Relaxed structures from a DFT study of the ligand transfer F* + AlCl3 → Cl* + AlFCl2, which hands Cl to a top Al atom (originally bonded to 4 F and 2 O) on amorphous AlOF

They can include metastable forms and reference structures, such as a clean host or a free molecule. Learned potentials proposed many of the starting structures, and made any amorphous part.

A slab (Al37Cl3F36O36), relaxed in r2SCAN+rVV10 with the first 50 atoms held:
112
Lattice="11.8 0 0 0 11.8 0 0 0 25" pbc="T T F"
F 10.697 7.894 6
F 9.956 0.698 6.312
F 0.081 10.541 6.388
F 7.578 2.884 6.626
F 10.168 3.12 6.922
Al 11.182 9.065 7.038
F 0.736 4.896 7.112
F 4.406 11.67 7.09
F 0.494 1.266 7.216
F 5.581 4.692 7.21
Al 8.903 1.732 7.39
Al 10.992 11.716 7.613
F 3.149 5.864 7.743
O 7.801 0.434 7.751
O 10.007 10.14 7.834
Al 11.315 3.894 7.93
F 7.989 8.231 7.868
F 2.638 10.022 7.952
Al 6.657 3.512 8.078
O 0.449 8.503 8.326
O 5.63 2.116 8.474
Al 1.987 4.706 8.517
Al 3.735 11.307 8.586
O 10.121 1.186 8.706
Al 4.669 5.369 8.722
Al 6.506 0.613 8.793
F 8.25 3.054 8.789
O 0.904 3.211 8.783
F 10.396 4.955 8.819
Al 1.187 1.349 8.881
O 0.516 11.398 8.9
O 2.969 1.115 9.017
O 3.532 3.892 8.958
O 5.281 7.063 9.12
Al 8.951 9.459 9.069
Al 6.886 7.761 9.151
Al 1.305 9.852 9.228
F 1.041 6.029 9.378
O 5.343 11.234 9.398
Al 4.187 2.355 9.492
O 6.14 4.533 9.494
Al 11.675 7.544 9.806
O 9.956 8.141 9.762
O 7.263 9.385 9.835
O 7.86 6.577 10.014
F 2.766 10.49 10.148
Al 9.255 0.782 10.188
F 3.42 5.972 10.242
F 9.342 10.8 10.253
O 7.462 0.971 10.381
F 0.753 1.458 10.58
O 0.727 8.901 10.715
Al 5.921 10.284 10.81
Al 6.994 5.262 10.9
Al 4.434 7.224 10.889
O 4.879 8.908 10.994
O 4.981 2.057 11.054
Al 9.28 7.043 11.056
O 10.996 6.366 11.157
Al 6.717 2.146 11.507
F 2.424 3.481 11.498
O 10.009 1.185 11.671
O 7.487 3.705 11.727
O 5.574 6.069 11.684
F 0.002 3.475 11.758
F 2.73 1.138 11.985
O 4.717 11.149 11.996
Al 1.189 2.125 12.119
Al 11.622 5.153 12.25
O 3.217 7.777 12.218
O 8.238 5.955 12.298
Al 3.741 9.594 12.276
O 9.204 8.194 12.434
Al 0.616 9.38 12.399
F 6.916 9.887 12.402
Al 4.487 1.061 12.544
O 2.117 10.221 12.844
Al 10.584 0.324 13.042
O 6.326 1.282 13.041
O 1.406 5.413 12.954
O 10.978 10.267 12.975
O 0.553 0.768 13.102
Al 2.826 4.155 13.113
F 10.243 4.667 13.203
F 0.691 7.874 13.241
F 4.102 2.902 13.322
Al 8.313 4.432 13.287
Al 9.294 9.72 13.333
Al 5.427 5.993 13.427
Al 2.363 6.864 13.476
O 8.882 11.458 13.568
F 1.656 2.956 13.714
O 3.762 5.538 13.68
Al 8.179 7.255 13.659
F 6.519 4.735 13.942
O 6.356 7.423 13.881
F 4.677 9.352 13.865
Al 1.883 11.648 13.883
F 8.473 2.925 14.046
Al 6.438 9.221 14.036
F 3.535 0.489 14.085
Al 7.423 0.462 14.101
O 8.177 8.926 14.491
F 8.643 5.908 14.671
F 6.454 10.897 14.714
F 2.497 7.488 15.008
Cl 10.712 1.385 15.31
F 1.409 11.201 15.391
F 7.662 1.139 15.683
Al 9.042 1.67 16.708
Cl 8.759 3.667 17.226
Cl 9.112 0.212 18.198

A slab (Al37Cl3F36O36), relaxed in r2SCAN+rVV10 with the first 50 atoms held:
112
Lattice="11.8 0 0 0 11.8 0 0 0 25" pbc="T T F"
F 10.697 7.894 6
F 9.956 0.698 6.312
F 0.081 10.541 6.388
F 7.578 2.884 6.626
F 10.168 3.12 6.922
Al 11.182 9.065 7.038
F 0.736 4.896 7.112
F 4.406 11.67 7.09
F 0.494 1.266 7.216
F 5.581 4.692 7.21
Al 8.903 1.732 7.39
Al 10.992 11.716 7.613
F 3.149 5.864 7.743
O 7.801 0.434 7.751
O 10.007 10.14 7.834
Al 11.315 3.894 7.93
F 7.989 8.231 7.868
F 2.638 10.022 7.952
Al 6.657 3.512 8.078
O 0.449 8.503 8.326
O 5.63 2.116 8.474
Al 1.987 4.706 8.517
Al 3.735 11.307 8.586
O 10.121 1.186 8.706
Al 4.669 5.369 8.722
Al 6.506 0.613 8.793
F 8.25 3.054 8.789
O 0.904 3.211 8.783
F 10.396 4.955 8.819
Al 1.187 1.349 8.881
O 0.516 11.398 8.9
O 2.969 1.115 9.017
O 3.532 3.892 8.958
O 5.281 7.063 9.12
Al 8.951 9.459 9.069
Al 6.886 7.761 9.151
Al 1.305 9.852 9.228
F 1.041 6.029 9.378
O 5.343 11.234 9.398
Al 4.187 2.355 9.492
O 6.14 4.533 9.494
Al 11.675 7.544 9.806
O 9.956 8.141 9.762
O 7.263 9.385 9.835
O 7.86 6.577 10.014
F 2.766 10.49 10.148
Al 9.255 0.782 10.188
F 3.42 5.972 10.242
F 9.342 10.8 10.253
O 7.462 0.971 10.381
F 0.748 1.454 10.577
O 0.726 8.899 10.714
Al 5.91 10.278 10.81
Al 6.983 5.266 10.906
Al 4.424 7.225 10.891
Al 9.278 7.049 11.046
O 4.855 8.91 10.975
O 4.988 2.064 11.054
O 10.993 6.368 11.149
Al 6.719 2.134 11.516
F 2.429 3.482 11.497
O 10.005 1.201 11.679
O 5.559 6.062 11.689
F 0.014 3.467 11.75
O 7.504 3.695 11.79
F 2.732 1.138 11.969
O 4.713 11.149 11.997
Al 1.188 2.112 12.12
Al 11.622 5.143 12.23
O 3.21 7.769 12.216
O 8.181 6 12.282
Al 3.726 9.594 12.269
O 9.205 8.187 12.428
Al 0.614 9.373 12.4
F 6.862 9.836 12.408
Al 4.481 1.064 12.544
O 2.109 10.221 12.836
O 1.396 5.409 12.949
Al 10.574 0.293 13.037
O 6.328 1.269 13.041
F 10.152 4.636 13.04
O 10.972 10.25 12.973
O 0.547 0.758 13.096
Al 2.813 4.145 13.12
F 0.686 7.866 13.241
F 4.104 2.899 13.319
Al 8.304 4.529 13.281
Al 9.283 9.708 13.311
Al 5.402 5.99 13.433
O 8.807 11.409 13.426
Al 2.351 6.86 13.479
Al 8.154 7.283 13.647
F 1.656 2.938 13.707
O 3.745 5.529 13.688
F 6.515 4.74 13.949
O 6.332 7.412 13.902
F 4.647 9.342 13.862
Al 1.873 11.641 13.887
Al 7.384 0.371 14.095
F 3.523 0.49 14.077
Al 6.401 9.202 14.051
F 8.562 3.18 14.359
O 8.157 8.926 14.48
F 8.641 5.922 14.634
F 6.412 10.857 14.761
F 2.514 7.509 14.996
Cl 10.593 0.863 15.398
F 1.426 11.157 15.391
F 7.786 1.239 15.485
Al 9.302 2.611 15.94
Cl 10.898 4.063 15.939
Cl 8.29 2.896 17.752

A slab (Al37Cl3F36O36), relaxed in r2SCAN+rVV10 with the first 50 atoms held:
112
Lattice="11.8 0 0 0 11.8 0 0 0 25" pbc="T T F"
F 10.697 7.894 6
F 9.956 0.698 6.312
F 0.081 10.541 6.388
F 7.578 2.884 6.626
F 10.168 3.12 6.922
Al 11.182 9.065 7.038
F 0.736 4.896 7.112
F 4.406 11.67 7.09
F 0.494 1.266 7.216
F 5.581 4.692 7.21
Al 8.903 1.732 7.39
Al 10.992 11.716 7.613
F 3.149 5.864 7.743
O 7.801 0.434 7.751
O 10.007 10.14 7.834
Al 11.315 3.894 7.93
F 7.989 8.231 7.868
F 2.638 10.022 7.952
Al 6.657 3.512 8.078
O 0.449 8.503 8.326
O 5.63 2.116 8.474
Al 1.987 4.706 8.517
Al 3.735 11.307 8.586
O 10.121 1.186 8.706
Al 4.669 5.369 8.722
Al 6.506 0.613 8.793
F 8.25 3.054 8.789
O 0.904 3.211 8.783
F 10.396 4.955 8.819
Al 1.187 1.349 8.881
O 0.516 11.398 8.9
O 2.969 1.115 9.017
O 3.532 3.892 8.958
O 5.281 7.063 9.12
Al 8.951 9.459 9.069
Al 6.886 7.761 9.151
Al 1.305 9.852 9.228
F 1.041 6.029 9.378
O 5.343 11.234 9.398
Al 4.187 2.355 9.492
O 6.14 4.533 9.494
Al 11.675 7.544 9.806
O 9.956 8.141 9.762
O 7.263 9.385 9.835
O 7.86 6.577 10.014
F 2.766 10.49 10.148
Al 9.255 0.782 10.188
F 3.42 5.972 10.242
F 9.342 10.8 10.253
O 7.462 0.971 10.381
F 0.753 1.458 10.58
O 0.727 8.901 10.715
Al 5.921 10.284 10.81
Al 6.994 5.262 10.9
Al 4.434 7.224 10.889
O 4.879 8.908 10.994
O 4.981 2.057 11.054
Al 9.28 7.043 11.056
O 10.996 6.366 11.157
Al 6.717 2.146 11.507
F 2.424 3.481 11.498
O 10.009 1.185 11.671
O 7.487 3.705 11.727
O 5.574 6.069 11.684
F 0.002 3.474 11.758
F 2.73 1.138 11.985
O 4.717 11.149 11.996
Al 1.189 2.125 12.119
Al 11.622 5.153 12.25
O 3.217 7.777 12.218
O 8.238 5.955 12.298
Al 3.741 9.594 12.276
O 9.204 8.194 12.434
Al 0.616 9.38 12.399
F 6.916 9.887 12.402
Al 4.487 1.061 12.544
O 2.117 10.221 12.844
Al 10.584 0.324 13.042
O 6.326 1.282 13.041
O 1.406 5.413 12.954
O 10.978 10.266 12.975
O 0.553 0.768 13.102
Al 2.826 4.155 13.113
F 10.243 4.667 13.203
F 0.69 7.874 13.241
F 4.102 2.902 13.322
Al 8.312 4.432 13.287
Al 9.294 9.72 13.333
Al 5.427 5.993 13.427
Al 2.363 6.864 13.476
O 8.882 11.458 13.568
F 1.656 2.956 13.713
O 3.762 5.538 13.68
Al 8.179 7.255 13.659
F 6.519 4.734 13.942
O 6.356 7.423 13.881
F 4.677 9.352 13.865
Al 1.883 11.647 13.883
F 8.473 2.926 14.046
Al 6.438 9.221 14.036
F 3.535 0.489 14.085
Al 7.423 0.462 14.101
O 8.176 8.926 14.491
F 8.643 5.908 14.671
F 6.454 10.897 14.714
F 2.496 7.487 15.008
Cl 10.712 1.385 15.31
F 1.409 11.201 15.391
F 7.662 1.139 15.683
Al 9.042 1.668 16.708
Cl 8.759 3.665 17.228
Cl 9.113 0.209 18.196

A slab (Al37Cl3F36O36), relaxed in r2SCAN+rVV10 with the first 50 atoms held:
112
Lattice="11.8 0 0 0 11.8 0 0 0 25" pbc="T T F"
F 10.697 7.894 6
F 9.956 0.698 6.312
F 0.081 10.541 6.388
F 7.578 2.884 6.626
F 10.168 3.12 6.922
Al 11.182 9.065 7.038
F 0.736 4.896 7.112
F 4.406 11.67 7.09
F 0.494 1.266 7.216
F 5.581 4.692 7.21
Al 8.903 1.732 7.39
Al 10.992 11.716 7.613
F 3.149 5.864 7.743
O 7.801 0.434 7.751
O 10.007 10.14 7.834
Al 11.315 3.894 7.93
F 7.989 8.231 7.868
F 2.638 10.022 7.952
Al 6.657 3.512 8.078
O 0.449 8.503 8.326
O 5.63 2.116 8.474
Al 1.987 4.706 8.517
Al 3.735 11.307 8.586
O 10.121 1.186 8.706
Al 4.669 5.369 8.722
Al 6.506 0.613 8.793
F 8.25 3.054 8.789
O 0.904 3.211 8.783
F 10.396 4.955 8.819
Al 1.187 1.349 8.881
O 0.516 11.398 8.9
O 2.969 1.115 9.017
O 3.532 3.892 8.958
O 5.281 7.063 9.12
Al 8.951 9.459 9.069
Al 6.886 7.761 9.151
Al 1.305 9.852 9.228
F 1.041 6.029 9.378
O 5.343 11.234 9.398
Al 4.187 2.355 9.492
O 6.14 4.533 9.494
Al 11.675 7.544 9.806
O 9.956 8.141 9.762
O 7.263 9.385 9.835
O 7.86 6.577 10.014
F 2.766 10.49 10.148
Al 9.255 0.782 10.188
F 3.42 5.972 10.242
F 9.342 10.8 10.253
O 7.462 0.971 10.381
F 0.787 1.451 10.588
O 0.72 8.908 10.717
Al 5.923 10.28 10.811
Al 6.999 5.258 10.901
Al 4.44 7.22 10.884
O 4.869 8.908 10.974
O 4.966 2.045 11.071
Al 9.274 7.053 11.059
O 10.998 6.391 11.153
Al 6.727 2.134 11.524
F 2.402 3.421 11.51
O 10.027 1.194 11.659
F 11.754 3.532 11.696
O 7.485 3.703 11.726
O 5.577 6.065 11.685
O 4.702 11.142 11.993
F 2.673 1.068 12.144
Al 1.082 2.192 12.114
O 3.211 7.773 12.203
Al 11.623 5.2 12.254
O 8.248 5.951 12.299
Al 3.739 9.577 12.263
O 9.19 8.205 12.431
Al 0.586 9.38 12.401
F 6.898 9.849 12.386
Al 4.561 1.047 12.586
O 2.102 10.223 12.831
O 1.423 5.418 12.929
O 6.346 1.273 13.048
O 10.956 10.27 12.987
Al 10.53 0.32 13.057
O 0.491 0.816 13.094
Al 2.818 4.144 13.124
F 10.286 4.735 13.242
F 0.686 7.876 13.243
F 4.066 2.878 13.346
Al 8.321 4.428 13.292
Al 9.249 9.741 13.327
Al 5.435 5.98 13.429
Al 2.379 6.859 13.468
O 8.831 11.473 13.543
Al 1.983 11.791 13.616
F 1.586 2.987 13.703
O 3.765 5.529 13.676
Al 8.175 7.258 13.663
F 4.653 9.321 13.845
F 6.524 4.717 13.938
O 6.35 7.414 13.884
F 8.588 2.939 14.021
Al 6.424 9.22 14.037
F 3.626 0.441 14.129
Al 7.413 0.514 14.241
O 8.166 8.921 14.493
F 8.626 5.908 14.68
F 6.413 10.866 14.691
F 2.498 7.502 14.994
F 1.447 11.395 15.255
Cl 10.571 1.065 15.463
F 7.497 1.175 15.739
Al 0.584 0.49 16.548
Cl 1.816 2.148 16.889
Cl 0.171 10.917 18.048

A slab (Al37Cl3F36O36), relaxed in r2SCAN+rVV10 with the first 50 atoms held:
112
Lattice="11.8 0 0 0 11.8 0 0 0 25" pbc="T T F"
F 10.697 7.894 6
F 9.956 0.698 6.312
F 0.081 10.541 6.388
F 7.578 2.884 6.626
F 10.168 3.12 6.922
Al 11.182 9.065 7.038
F 0.736 4.896 7.112
F 4.406 11.67 7.09
F 0.494 1.266 7.216
F 5.581 4.692 7.21
Al 8.903 1.732 7.39
Al 10.992 11.716 7.613
F 3.149 5.864 7.743
O 7.801 0.434 7.751
O 10.007 10.14 7.834
Al 11.315 3.894 7.93
F 7.989 8.231 7.868
F 2.638 10.022 7.952
Al 6.657 3.512 8.078
O 0.449 8.503 8.326
O 5.63 2.116 8.474
Al 1.987 4.706 8.517
Al 3.735 11.307 8.586
O 10.121 1.186 8.706
Al 4.669 5.369 8.722
Al 6.506 0.613 8.793
F 8.25 3.054 8.789
O 0.904 3.211 8.783
F 10.396 4.955 8.819
Al 1.187 1.349 8.881
O 0.516 11.398 8.9
O 2.969 1.115 9.017
O 3.532 3.892 8.958
O 5.281 7.063 9.12
Al 8.951 9.459 9.069
Al 6.886 7.761 9.151
Al 1.305 9.852 9.228
F 1.041 6.029 9.378
O 5.343 11.234 9.398
Al 4.187 2.355 9.492
O 6.14 4.533 9.494
Al 11.675 7.544 9.806
O 9.956 8.141 9.762
O 7.263 9.385 9.835
O 7.86 6.577 10.014
F 2.766 10.49 10.148
Al 9.255 0.782 10.188
F 3.42 5.972 10.242
F 9.342 10.8 10.253
O 7.462 0.971 10.381
F 0.748 1.454 10.577
O 0.726 8.899 10.714
Al 5.909 10.278 10.81
Al 6.983 5.266 10.906
Al 4.424 7.224 10.891
Al 9.279 7.049 11.046
O 4.854 8.91 10.975
O 4.988 2.063 11.054
O 10.993 6.369 11.15
Al 6.719 2.134 11.516
F 2.429 3.482 11.496
O 10.005 1.201 11.679
O 5.559 6.062 11.69
F 0.014 3.467 11.75
O 7.504 3.695 11.79
F 2.732 1.138 11.968
O 4.712 11.149 11.996
Al 1.189 2.112 12.119
Al 11.622 5.143 12.23
O 3.21 7.769 12.218
O 8.181 6 12.282
Al 3.727 9.593 12.27
O 9.204 8.188 12.427
Al 0.614 9.373 12.4
F 6.861 9.835 12.408
Al 4.481 1.064 12.544
O 2.109 10.221 12.836
O 1.396 5.409 12.949
Al 10.574 0.292 13.037
O 6.328 1.269 13.041
F 10.152 4.637 13.039
O 10.972 10.25 12.972
O 0.547 0.757 13.095
Al 2.813 4.145 13.12
F 0.685 7.866 13.241
F 4.104 2.898 13.319
Al 8.305 4.529 13.281
Al 9.283 9.708 13.311
Al 5.402 5.99 13.434
O 8.806 11.408 13.425
Al 2.351 6.859 13.48
Al 8.154 7.284 13.647
F 1.657 2.938 13.707
O 3.746 5.528 13.688
F 6.516 4.741 13.949
O 6.332 7.412 13.902
F 4.647 9.342 13.863
Al 1.873 11.641 13.887
Al 7.384 0.37 14.094
F 3.523 0.49 14.077
Al 6.402 9.203 14.051
F 8.563 3.179 14.358
O 8.157 8.927 14.48
F 8.642 5.922 14.634
F 6.412 10.858 14.761
F 2.511 7.506 14.998
Cl 10.592 0.857 15.399
F 1.427 11.156 15.391
F 7.788 1.239 15.484
Al 9.302 2.608 15.937
Cl 10.903 4.056 15.934
Cl 8.292 2.9 17.749

A slab (Al36ClF35O36), relaxed in r2SCAN+rVV10 with the first 50 atoms held:
108
Lattice="11.8 0 0 0 11.8 0 0 0 25" pbc="T T F"
F 10.697 7.894 6
F 9.956 0.698 6.312
F 0.081 10.541 6.388
F 7.578 2.884 6.626
F 10.168 3.12 6.922
Al 11.182 9.065 7.038
F 0.736 4.896 7.112
F 4.406 11.67 7.09
F 0.494 1.266 7.216
F 5.581 4.692 7.21
Al 8.903 1.732 7.39
Al 10.992 11.716 7.613
F 3.149 5.864 7.743
O 7.801 0.434 7.751
O 10.007 10.14 7.834
Al 11.315 3.894 7.93
F 7.989 8.231 7.868
F 2.638 10.022 7.952
Al 6.657 3.512 8.078
O 0.449 8.503 8.326
O 5.63 2.116 8.474
Al 1.987 4.706 8.517
Al 3.735 11.307 8.586
O 10.121 1.186 8.706
Al 4.669 5.369 8.722
Al 6.506 0.613 8.793
F 8.25 3.054 8.789
O 0.904 3.211 8.783
F 10.396 4.955 8.819
Al 1.187 1.349 8.881
O 0.516 11.398 8.9
O 2.969 1.115 9.017
O 3.532 3.892 8.958
O 5.281 7.063 9.12
Al 8.951 9.459 9.069
Al 6.886 7.761 9.151
Al 1.305 9.852 9.228
F 1.041 6.029 9.378
O 5.343 11.234 9.398
Al 4.187 2.355 9.492
O 6.14 4.533 9.494
Al 11.675 7.544 9.806
O 9.956 8.141 9.762
O 7.263 9.385 9.835
O 7.86 6.577 10.014
F 2.766 10.49 10.148
Al 9.255 0.782 10.188
F 3.42 5.972 10.242
F 9.342 10.8 10.253
O 7.462 0.971 10.381
F 0.817 1.428 10.61
O 0.749 8.886 10.707
Al 5.929 10.295 10.818
Al 6.988 5.268 10.893
Al 4.435 7.233 10.894
O 4.888 8.916 11.005
O 4.961 2.045 11.073
Al 9.277 7.061 11.073
O 10.998 6.384 11.164
Al 6.706 2.131 11.512
F 2.471 3.444 11.519
O 10.06 1.239 11.604
F 0.059 3.5 11.679
O 7.49 3.702 11.684
O 5.588 6.084 11.687
O 4.716 11.161 11.998
F 2.683 1.099 12.142
Al 1.176 2.149 12.149
Al 11.647 5.159 12.223
O 3.214 7.795 12.22
Al 3.747 9.613 12.285
O 8.268 5.954 12.366
O 9.179 8.241 12.419
Al 0.642 9.367 12.385
F 6.957 9.939 12.373
Al 4.535 1.052 12.613
O 2.109 10.256 12.84
Al 10.607 0.271 12.884
O 1.431 5.418 12.935
O 10.978 10.263 12.863
O 6.364 1.297 13.053
Al 2.862 4.158 13.121
F 10.254 4.56 13.096
O 0.468 0.85 13.202
Al 8.34 4.332 13.215
F 0.702 7.88 13.254
Al 9.279 9.784 13.317
F 4.113 2.892 13.366
Al 5.472 6.017 13.436
Al 2.384 6.864 13.478
O 9 11.566 13.628
F 1.652 2.995 13.73
O 3.798 5.549 13.671
Al 8.202 7.317 13.683
F 8.541 2.779 13.909
F 6.557 4.725 13.919
O 6.377 7.473 13.876
F 4.687 9.379 13.864
Al 1.898 11.706 13.866
Al 6.456 9.307 14.03
F 3.584 0.458 14.152
Al 7.529 0.653 14.241
O 8.187 9.007 14.481
F 6.502 10.967 14.653
F 2.503 7.467 15.019
Cl 8.921 5.909 15.203
F 1.362 11.258 15.358
F 7.633 1.202 15.787

A slab (Al37Cl3F36O36), relaxed in r2SCAN+rVV10 with the first 50 atoms held:
112
Lattice="11.8 0 0 0 11.8 0 0 0 25" pbc="T T F"
F 10.697 7.894 6
F 9.956 0.698 6.312
F 0.081 10.541 6.388
F 7.578 2.884 6.626
F 10.168 3.12 6.922
Al 11.182 9.065 7.038
F 0.736 4.896 7.112
F 4.406 11.67 7.09
F 0.494 1.266 7.216
F 5.581 4.692 7.21
Al 8.903 1.732 7.39
Al 10.992 11.716 7.613
F 3.149 5.864 7.743
O 7.801 0.434 7.751
O 10.007 10.14 7.834
Al 11.315 3.894 7.93
F 7.989 8.231 7.868
F 2.638 10.022 7.952
Al 6.657 3.512 8.078
O 0.449 8.503 8.326
O 5.63 2.116 8.474
Al 1.987 4.706 8.517
Al 3.735 11.307 8.586
O 10.121 1.186 8.706
Al 4.669 5.369 8.722
Al 6.506 0.613 8.793
F 8.25 3.054 8.789
O 0.904 3.211 8.783
F 10.396 4.955 8.819
Al 1.187 1.349 8.881
O 0.516 11.398 8.9
O 2.969 1.115 9.017
O 3.532 3.892 8.958
O 5.281 7.063 9.12
Al 8.951 9.459 9.069
Al 6.886 7.761 9.151
Al 1.305 9.852 9.228
F 1.041 6.029 9.378
O 5.343 11.234 9.398
Al 4.187 2.355 9.492
O 6.14 4.533 9.494
Al 11.675 7.544 9.806
O 9.956 8.141 9.762
O 7.263 9.385 9.835
O 7.86 6.577 10.014
F 2.766 10.49 10.148
Al 9.255 0.782 10.188
F 3.42 5.972 10.242
F 9.342 10.8 10.253
O 7.462 0.971 10.381
F 0.767 1.445 10.575
O 0.726 8.904 10.717
Al 5.914 10.283 10.808
Al 6.984 5.27 10.894
Al 4.426 7.23 10.891
O 4.859 8.916 10.981
O 4.98 2.064 11.053
Al 9.28 7.052 11.065
O 10.992 6.371 11.159
Al 6.71 2.143 11.495
F 2.463 3.493 11.492
O 10.028 1.227 11.643
F 0.059 3.487 11.683
O 7.493 3.703 11.69
O 5.579 6.081 11.685
F 2.744 1.149 11.969
O 4.709 11.158 11.995
Al 1.209 2.13 12.101
Al 11.631 5.139 12.219
O 3.21 7.785 12.218
Al 3.729 9.606 12.273
O 8.248 5.955 12.364
O 9.193 8.216 12.423
Al 0.611 9.39 12.401
F 6.881 9.881 12.38
Al 4.483 1.068 12.546
O 1.404 5.418 12.949
O 2.109 10.229 12.863
Al 10.588 0.356 13.016
O 6.313 1.309 13.045
O 10.982 10.289 12.972
O 0.563 0.79 13.083
Al 2.835 4.165 13.109
F 10.225 4.538 13.08
Al 8.324 4.348 13.224
F 0.689 7.882 13.243
F 4.104 2.907 13.333
Al 9.293 9.745 13.314
Al 5.442 6 13.43
O 8.842 11.461 13.443
Al 2.357 6.87 13.476
F 1.654 2.971 13.699
O 3.77 5.548 13.674
Al 8.188 7.301 13.681
F 6.529 4.72 13.92
O 6.355 7.439 13.888
F 4.663 9.363 13.866
Al 1.863 11.668 13.887
F 8.452 2.838 14
Al 6.424 9.249 14.025
F 3.52 0.497 14.084
Al 7.436 0.477 14.067
O 8.154 8.986 14.466
F 10.461 1.173 14.685
F 6.432 10.942 14.693
F 2.49 7.479 15.014
Cl 8.914 5.9 15.201
F 1.351 11.305 15.408
F 7.961 1.007 15.657
Al 9.668 1.021 16.226
Cl 9.979 10.862 16.872
Cl 9.966 2.706 17.391

A slab (Al37Cl3F36O36), relaxed in r2SCAN+rVV10 with the first 50 atoms held:
112
Lattice="11.8 0 0 0 11.8 0 0 0 25" pbc="T T F"
F 10.697 7.894 6
F 9.956 0.698 6.312
F 0.081 10.541 6.388
F 7.578 2.884 6.626
F 10.168 3.12 6.922
Al 11.182 9.065 7.038
F 0.736 4.896 7.112
F 4.406 11.67 7.09
F 0.494 1.266 7.216
F 5.581 4.692 7.21
Al 8.903 1.732 7.39
Al 10.992 11.716 7.613
F 3.149 5.864 7.743
O 7.801 0.434 7.751
O 10.007 10.14 7.834
Al 11.315 3.894 7.93
F 7.989 8.231 7.868
F 2.638 10.022 7.952
Al 6.657 3.512 8.078
O 0.449 8.503 8.326
O 5.63 2.116 8.474
Al 1.987 4.706 8.517
Al 3.735 11.307 8.586
O 10.121 1.186 8.706
Al 4.669 5.369 8.722
Al 6.506 0.613 8.793
F 8.25 3.054 8.789
O 0.904 3.211 8.783
F 10.396 4.955 8.819
Al 1.187 1.349 8.881
O 0.516 11.398 8.9
O 2.969 1.115 9.017
O 3.532 3.892 8.958
O 5.281 7.063 9.12
Al 8.951 9.459 9.069
Al 6.886 7.761 9.151
Al 1.305 9.852 9.228
F 1.041 6.029 9.378
O 5.343 11.234 9.398
Al 4.187 2.355 9.492
O 6.14 4.533 9.494
Al 11.675 7.544 9.806
O 9.956 8.141 9.762
O 7.263 9.385 9.835
O 7.86 6.577 10.014
F 2.766 10.49 10.148
Al 9.255 0.782 10.188
F 3.42 5.972 10.242
F 9.342 10.8 10.253
O 7.462 0.971 10.381
F 0.747 1.469 10.57
O 0.754 8.881 10.706
Al 5.913 10.278 10.807
Al 6.983 5.267 10.903
Al 4.42 7.232 10.879
O 4.84 8.917 10.964
O 4.995 2.062 11.063
Al 9.274 7.075 11.083
O 10.98 6.367 11.157
Al 6.728 2.125 11.53
F 2.407 3.501 11.496
O 10 1.223 11.665
O 5.547 6.059 11.67
F 11.784 3.479 11.764
O 7.493 3.699 11.784
F 2.744 1.163 11.973
O 4.701 11.152 11.985
Al 1.191 2.137 12.101
Al 11.595 5.153 12.247
O 3.208 7.775 12.226
O 8.179 5.991 12.299
Al 3.721 9.605 12.26
Al 0.632 9.377 12.379
F 6.849 9.843 12.365
Al 4.5 1.053 12.55
O 9.259 8.17 12.529
O 2.112 10.23 12.856
O 11.01 10.267 12.9
Al 10.6 0.28 12.974
O 1.371 5.414 12.966
O 0.559 0.782 13.055
O 6.348 1.256 13.066
Al 2.804 4.159 13.118
F 10.18 4.667 13.18
F 0.685 7.878 13.241
F 4.096 2.924 13.324
Al 8.261 4.501 13.301
Al 5.368 6.015 13.407
Al 2.332 6.869 13.48
Al 9.391 9.67 13.509
O 8.872 11.385 13.458
F 1.644 2.957 13.715
O 3.72 5.546 13.69
Al 8.101 7.289 13.659
F 6.464 4.764 13.938
O 6.275 7.441 13.859
F 4.611 9.376 13.87
Al 1.871 11.679 13.862
Al 6.37 9.256 13.999
F 3.531 0.5 14.079
Al 7.509 0.457 14.139
O 8.06 8.925 14.488
Cl 8.47 2.747 14.643
F 8.578 5.923 14.671
F 6.391 10.945 14.661
F 10.623 0.799 14.811
F 2.453 7.475 15.024
F 1.378 11.346 15.402
F 8.223 0.297 15.858
Cl 10.434 9.775 15.929
Al 9.946 0.043 16.204
Cl 10.402 0.929 18.012
